Simulation summary

- La2RhCN2 in Immm: r2SCAN+rVV10 net spin moment 0.00 μB per atom